DFT results

hydroxylated m-ZrO2(-111) slab with 4.5 bridge-bonded OH per nm² of surface, Si atom (bonded to 4 O, and to O of the surface) of intact adsorbed Si(OEt)4, surface concentration Γ = 0.75 nm⁻²; r2SCAN on r2SCAN+rVV10 geometries (remark: a bond of the surface opens); Bader charge of Si (ground state): 3.20 e; Bader charge of Si (with the core hole, counting its charge): 3.31 e; adsorbate's gain of Bader electrons with the core hole (which overstates the charge transfer): 0.28
amorphous In-Ga mixed oxide with a molar In-to-Ga ratio of 2:1, In atom (bonded to 6 O; 3.43 Å from the defect) at interstitial H (charge -1; as a hydroxyl; nearest metals In at 2.6 Å, In at 2.6 Å, In at 2.8 Å, In at 2.9 Å and In at 3.3 Å); HSE06 on r2SCAN geometries (remark: such values missed their lab check, which had only other elements; a learned potential made the glass; metals trap two of the electrons, and in HSE06 such forms are almost never as stable as charge +1); quadrupole coupling C_Q of ¹¹⁵In: 294 MHz
bare Co(0001), ordered monolayer of the phosphonic acid C10H6F17O3P (R-PO(OH)2 → RPO3* + H2, R = 1H,1H,2H,2H-perfluorodecyl), 2.72 molecules per nm², 1 per cell; optB88-vdW on rev-vdW-DF2 geometries (remark: this kind of calculation missed its lab check; such changes were mostly too negative; noisy by about 0.05 eV); change in work function on coating: 0.74 eV
aqueous-phase Si–N bond breaking by H3PO4 in silicon nitride modeled by the Si(NH2)3-NH2 cluster, 2 additional explicit H₂O, etchant at 1 mol L⁻¹, associative reaction path; PBE0-D3(BJ)/SMD//B3LYP-D4 (remark: this method missed its lab check; ωB97M-V's Si-N barriers are far below those from measured etch rates); Gibbs energy barrier at 25 °C (largest rise from the reactants or any minimum reached first): 49.5 kJ/mol; log10 of the Eyring rate per bond in s⁻¹ (25 °C, 1 mol/L of etchant): 4.1
the gas-phase protolysis Al(CH3)3 + CH3CH2OH → Al(CH3CH2O)(CH3)2 + CH4; ωB97X-D3(BJ); reaction entropy at 298 K and 1 bar: -20.8 J/(mol K); zero-point contribution to the reaction enthalpy: 1.6 kJ/mol
SiH2I2* → SiHI2* + H* on tetragonal MoSi2(112), Si-terminated, 2.4 (CH3)3CN nm⁻² precoverage, 1.65 nm² surface supercell; harmonic transition-state theory on RPBE//rev-vdW-DF2 (remark: the barrier may be too low, as DFT didn't follow the whole path; the reactant is unbound in this method, so this means little); log10 of the forward rate constant in s⁻¹ (200 °C): 4.3; log10 of the forward rate constant in s⁻¹ (300 °C): 5.8; log10 of the forward rate constant in s⁻¹ (400 °C): 6.9
uncovered, distorted (100) face of TaN in its cubic phase, Mo atom (bonded to O and 4 Cl, and to N and Ta of the surface) of intact adsorbed MoOCl4, surface concentration Γ = 0.65 nm⁻²; r2SCAN+rVV10 (remark: the thin slab distorts; the surface is metastable, as it has a lower form; partly dissociated, with a bond stretched by over 18%; at best metastable, as a reacted form is lower); bond length Mo-O: 2.02 Å; shortest bond length Mo-Cl: 2.38 Å; longest bond length Mo-Cl: 2.56 Å; bond length Mo-N (to the surface): 2.22 Å; bond length Mo-Ta (to the surface): 2.74 Å; height above the adsorbate-free surface's top heavy atom: 1.6 Å
fourth transition state in the aqueous cleavage of the Si-O bond of Si(OH)F2-OSiH3 (a cluster model of SiO2) by acid hydrolysis with H3O⁺, 6 further explicit waters, etchant at 1 mol/L, associative path; at this point: Si-O breaks; ωB97M-V/SMD//B3LYP-D4; Si-O Wiberg bond order (bond to the leaving group): 0.24; intrinsic atomic orbital charge on the central Si: 2.00 e; intrinsic atomic orbital charge on the leaving O: -0.87 e